When the Nb-Y pair (Nb_Hf–Y_Hf) in monoclinic hafnium oxide (charge -1, spin 1/2, about C1 symmetry, nucleus: O with 1 Nb at 2.02 Å and 2 Hf at 2.07 to 2.12 Å, 2.02 Å from the atom with the most spin) is calculated with HSE, the ¹⁷O Fermi contact term is 3.60 MHz, the uniaxial hyperfine constant b of the oxygen-17 nucleus (A∥ = a + 2b) is -3.77 MHz, the Voronoi spin population of the atom is 0.031 electrons and the spin-up minus spin-down p occupation in the atom's PAW sphere is 0.004 electrons.
We ran GGA-PBEsol on the band of the skeletal bend at N bonded to two C and two Ir (mixed with the skeletal bend at Ir bonded to 9 Ir and N; the 3rd highest in wavenumber of 3 such; one mode per cell) at the reacting site after the step Hf(NMe2)4 → Hf(NMe2)3* + NMe2* on clean Ir(111) (1.0 nm² cell) (remark: not checked against measurements; the product may have lower forms) and found that its IR intensity per cell from the dynamic dipole normal to the surface is 0.0 km/mol.
We ran rev-vdW-DF2 on the reaction HCOOH* → HCOO* + H* on Mo(110) precovered with 2.9 (CH3)3CN per nm² (1.75 nm² cell) (remark: this method missed its lab check on clean surfaces' barriers) and found that its forward barrier Ea,fwd, referenced to the adsorbed reactant is 0.40 eV and its reverse activation energy relative to the separately adsorbed products is 1.85 eV.
When a C atom (in C3H9O4Si; bonded to 3 H and O) of the adsorbed product of the step O-SiHMe(OEt)* + O3 → O-SiH(OEt)(OOOMe)* (earlier: SiHMe(OEt)2 binds at O-H and loses OEt as EtOH) on α-cristobalite SiO2(101) with 4.9 single silanols per nm² (coverage 0.61 per nm²) is calculated with PBEsol ΔSCF on r2SCAN+rVV10 geometries (remark: not checked against measurements; the product may have lower forms), the core-level C 1s binding-energy shift (relative to C bonded to 3 H and Si in gaseous SiHMe(OEt)2) is 1.73 eV.
When the reactant complex (RC) for the ligand-exchange reaction InF₃ + SiCl(CH₃)₃ → InClF₂ + SiF(CH₃)₃ in the gas phase (singlet) is calculated with ωB97M-V//ωB97X-D3(BJ) (remark: not checked against measurements), the ΔH(298 K) relative to separated reactants is -82.9 kJ mol⁻¹.
We ran HSE06 (relaxed in HSE06) on H_i defect in amorphous In-Si-Zn oxide, cation ratio In:Si:Zn = 3:1:2 (mean over samples, Fermi level at the conduction band minimum, against ½H2) (remark: a learned potential made the glass; not checked against measurements) and found that its formation energy E^f[X^q] of the lowest-energy site, q = +1 is -0.95 eV and its defect formation energy at the lowest-energy site (q = -1, only the hydride counted for q = -1) is 0.45 eV.
We ran RPBE on r2SCAN+rVV10 geometries on a short-circuited W(110)/ZrO₂(001)/W(110) capacitor with a polar Pca2_1 film (8 cation planes thick, bcc W strained to fit the film, abrupt single-domain model, polarization counted from cubic fluorite, with 1/2 O added and 1/2 H added for each outermost cation at its top interface, polarized toward the top interface) (remark: not checked against measurements) and found that its out-of-plane electric field E_film (negative if opposed to the polarization P) is -1.0 MV/cm.
When a Ga atom (bonded to 5 O; 2.69 Å from the defect) at an O vacancy holding one H (charge +1; as H on metal; the missing O was bonded to 3 In; nearest metals In at 2.1 Å, In at 2.2 Å, In at 2.6 Å, Ga at 2.7 Å and Ga at 3.2 Å) in non-crystalline In–Ga–Zn oxide with [In]:[Ga]:[Zn] = 2:1:3 is calculated with r²SCAN (remark: not checked against measurements; a learned potential made the glass; without the cell's charged background, about 0.2 eV higher per unit of positive charge; with the core hole its sign may differ), the initial-state Ga 1s core-level binding energy shift relative to the Ga average in the defect-free film is -0.08 eV and the change in the atom's initial-state Ga 1s binding energy on introducing the defect is 0.12 eV.